Calculated properties

We ran DD-RSH-CAM on Cr at the Zn position in zinc indium gallium oxide (ZnInGaO$_{4}$) (space group R3m) and found that its d$_{min}$(Cr–O), q = +1 is 1.90 Å and its displacement of Cr from the lattice site in charge state +1 is 0.19 Å.
When intermetallic NaAg$_{2}$ (space group Fd$\bar{3}$m) (r²SCAN geometry) is calculated with HSE06, the ρ₀λ product (constant mean free path approximation) is 13.9 ×10⁻¹⁶ Ω m².
When the band of the antisymmetric Ti-O stretch of O bonded to three Ti (22 modes per cell) on TiN(111), with a full layer of O in the places of the next N (0.9 nm² cell) is calculated with rev-vdW-DF2 (remark: not checked against measurements; an idealized termination; less sure, as it couples to atoms that were held), the IR band intensity per simulation cell (electric field along the surface normal) is 0.0 km/mol.
When the reaction O-[C3H9Si]* + MoO2Cl2 → O-MoO2Cl* + [C3H9Si]Cl at a full inhibitor layer of (diethylamino)trimethylsilane (bound by SiMe3(NEt2) + H* → SiC3H9* + C4H11N; 2.7 per nm²), less one molecule per cell, on amorphous Al$_{2}$O$_{3}$ with 7.2 OH/nm² (1.11 nm² supercell, gas pressure 10 Pa) is calculated with transition-state theory on r²SCAN+rVV10 (remark: not checked against measurements; one patch of a glass that a learned potential made; the slab has a lower form; with estimated vibrations), the log₁₀ of the net reaction rate per surface site (s⁻¹) at 250 °C, side reactions ignored is -4.1, the log₁₀ of the net reaction rate per surface site (s⁻¹) at 400 °C, side reactions ignored is -3.6 and the log₁₀ of the net reaction rate per surface site (s⁻¹) at 550 °C, side reactions ignored is -3.2.
We ran LAK with a full core hole on r²SCAN geometries on an O atom (neighbours Zn at 2.01 Å (which has 4 O), In at 2.14 Å (5 O), In at 2.21 Å (6 O), In at 2.23 Å (5 O)) in amorphous In-Ga-Zn oxide (In:Ga:Zn = 3:1:2) (defect-free, quenched sample 4, 1 eV broadening, energy scale calibrated to ZnO's measured peak) (remark: such values missed their lab check; a learned potential made the glass) and found that its O K-edge absorption onset at a cross section of 0.25 Mb is 531.35 eV, its centre of gravity of the oxygen K-edge X-ray absorption spectrum over 528–548 eV is 538.14 eV, its location of the 1st of 3 maxima in the O K-edge absorption cross-section is 532.6 eV, its energy of the 2nd of 3 peaks in the O K-edge XANES is 536.3 eV and its energy of the 3rd of 3 absorption maxima at the oxygen K edge is 540.1 eV.
When Se_int inside the layer in free-standing Janus WSSe monolayer (2H phase) is calculated with rev-vdW-DF2, the thermodynamically stable charge state with the Fermi level at mid-gap is 0.00 e.
We ran PBEsol ΔSCF on HSE06 geometries on a Ga atom (bonded to 4 O at 1.82 to 1.92 Å; 7.0 Å into the amorphous InGaZn4O7 from the interface) in a stack of amorphous HfO2 on amorphous InGaZn4O7 (remark: atoms' shifts narrowly missed their lab check; one small model of the interface) and found that its E$_{B}$ − ⟨E$_{B}$⟩ for Ga 2p (average taken inside the amorphous InGaZn$_{4}$O$_{7}$) is -0.05 eV, its initial-state contribution to the Ga 2p core-level shift relative to the mean line inside the amorphous InGaZn$_{4}$O$_{7}$ is -0.02 eV and its final-state part of the Ga 2p CLS (vs. a-InGaZn$_{4}$O$_{7}$ interior mean) is -0.03 eV.
We ran optB86b-vdW on r²SCAN geometries on Pd solute in intermetallic Al$_{3}$Sc (space group Pm$\bar{3}$m) (Δμ$_{i}$ ≤ 0 and vacancy E$_{f}$ ≥ 0 as the only bounds on the rich limits, no limits from other compounds) (remark: the same calculation in r2SCAN missed its lab check) and found that its Al-rich equilibrium activation enthalpy of diffusion via V_Al, with its most stable site as the zero of energy is 2.87 eV and its Q (V_Al mechanism, equilibrium, Sc-rich, from the most stable site) is 2.23 eV.